Calculated properties

Task: estimate the r2SCAN meta-GGA result for a Ga atom (bonded to 4 O; 3.60 Å from the defect) at an O vacancy holding one H (charge -1; as H on metal; the missing O was bonded to 2 In and 1 Zn; nearest metals In at 2.1 Å, In at 2.1 Å, Zn at 2.2 Å, Zn at 2.7 Å and Zn at 3.6 Å) in low-density a-InGaZnO4 (ρ = 4.75 g/cm³) (remark: such values missed their lab check; a learned potential made the glass; metals trap two of the electrons, and in HSE06 such forms are almost never as stable as charge +1).
Answer: ⁷¹Ga quadrupole coupling constant (C_Q) 21.4 MHz and quadrupolar asymmetry parameter ηQ 0.83